## SnCoLa3 (#221), biaxial ε∥ = +0.8%, (111) plane
HISS+SOC results
computed band gap: 0.00 eV